Computed values

gas-phase reaction As(NMe2) → As + NMe2 by CCSD(T)//PBE0-D3(BJ) (remark: not checked against measurements; a ground state's spin is unsure) -> reaction enthalpy for bond cleavage at 298 K 205.6 kJ mol⁻¹
gas-phase reaction Zn(nPr)Cl → ZnCl + nPr by CCSD(T)//PBE0-D3(BJ) (remark: the same calculation in ωB97M-V missed its lab check) -> reaction enthalpy for bond cleavage at 298 K 312.4 kJ mol⁻¹
gas-phase reaction Ga(MeCp) → Ga + MeCp by ωB97M-V//PBE0-D3(BJ) (remark: not checked against measurements) -> reaction enthalpy for bond cleavage at 298 K 337.7 kJ mol⁻¹, reaction Gibbs free energy at 298 K and 1 bar 296 kJ mol⁻¹, reaction Gibbs free energy at 500 K and 1 bar 268 kJ mol⁻¹, reaction Gibbs free energy at 700 K and 1 bar 239 kJ mol⁻¹
the gas-phase reaction SnH2(NH2Me) → SnH2 + MeNH2 by CCSD(T)//PBE0-D3(BJ) (remark: not checked against measurements) -> reaction enthalpy for bond cleavage at 298 K 94.3 kJ mol⁻¹
the gas-phase reaction SiF3(acac) → SiF3 + acac, acac: acetylacetonato by PBE0-D3(BJ) (remark: not checked against measurements) -> reaction enthalpy for bond cleavage at 298 K 448.8 kJ mol⁻¹, ΔS_rxn at 298 K and 1 bar 211 J/(mol K)
gas-phase reaction InMeF2 → InF2 + Me by ωB97M-V//PBE0-D3(BJ) (remark: not checked against measurements) -> reaction enthalpy for bond cleavage at 298 K 270.8 kJ mol⁻¹, reaction Gibbs free energy at 298 K and 1 bar 225 kJ mol⁻¹, reaction Gibbs free energy at 500 K and 1 bar 192 kJ mol⁻¹, reaction Gibbs free energy at 700 K and 1 bar 160 kJ mol⁻¹
gas-phase reaction W(nPr)F5 → WF5 + nPr by ωB97M(2)//PBE0-D3(BJ) -> reaction enthalpy for bond cleavage at 298 K 201.5 kJ mol⁻¹
the gas-phase reaction SbMe2(NCO) → SbMe2 + NCO by PBE0-D3(BJ) (remark: not checked against measurements) -> reaction enthalpy for bond cleavage at 298 K 339.5 kJ mol⁻¹, ΔS_rxn at 298 K and 1 bar 158 J/(mol K)
gas-phase reaction YI3 → YI2 + I by PBE0-D3(BJ) (remark: not checked against measurements) -> reaction enthalpy for bond cleavage at 298 K 369.1 kJ mol⁻¹, ΔS_rxn at 298 K and 1 bar 137 J/(mol K)
gas-phase reaction SnH2Cl2 → SnH2Cl + Cl by CCSD(T)//PBE0-D3(BJ) -> reaction enthalpy for bond cleavage at 298 K 377.0 kJ mol⁻¹
gas-phase reaction SiCl2(SMe2) → SiCl2 + Me2S by PBE0-D3(BJ) (remark: not checked against measurements) -> reaction enthalpy for bond cleavage at 298 K 85.5 kJ mol⁻¹, ΔS_rxn at 298 K and 1 bar 154 J/(mol K)
gas-phase reaction InCl2 → InCl + Cl by ωB97M-V//PBE0-D3(BJ) (remark: not checked against measurements) -> reaction enthalpy for bond cleavage at 298 K 185.8 kJ mol⁻¹, reaction Gibbs free energy at 298 K and 1 bar 155 kJ mol⁻¹, reaction Gibbs free energy at 500 K and 1 bar 134 kJ mol⁻¹, reaction Gibbs free energy at 700 K and 1 bar 112 kJ mol⁻¹
gas-phase reaction TeMe(NHMe) → TeMe + NHMe by ωB97M-V//PBE0-D3(BJ) (remark: not checked against measurements; spin-orbit coupling is treated only roughly) -> reaction enthalpy for bond cleavage at 298 K 188.1 kJ mol⁻¹, reaction Gibbs free energy at 298 K and 1 bar 141 kJ mol⁻¹, reaction Gibbs free energy at 500 K and 1 bar 108 kJ mol⁻¹, reaction Gibbs free energy at 700 K and 1 bar 76 kJ mol⁻¹
gas-phase reaction ZnCl(dmp) → ZnCl + dmp, dmp: 3-dimethylaminopropyl by ωB97M-V//PBE0-D3(BJ) (remark: not checked against measurements; unsure, as CCSD(T) disagrees) -> reaction enthalpy for bond cleavage at 298 K 350.2 kJ mol⁻¹, reaction Gibbs free energy at 298 K and 1 bar 294 kJ mol⁻¹, reaction Gibbs free energy at 500 K and 1 bar 254 kJ mol⁻¹, reaction Gibbs free energy at 700 K and 1 bar 215 kJ mol⁻¹
gas-phase reaction BMe3(PMe3) → BMe3 + PMe3 by ωB97M(2)//PBE0-D3(BJ) (remark: this method missed its lab check) -> reaction enthalpy for bond cleavage at 298 K 71.8 kJ mol⁻¹
gas-phase reaction SbH2(OSiMe3) → SbH2 + OSiMe3 by ωB97M(2)//PBE0-D3(BJ) (remark: not checked against measurements) -> reaction enthalpy for bond cleavage at 298 K 341.0 kJ mol⁻¹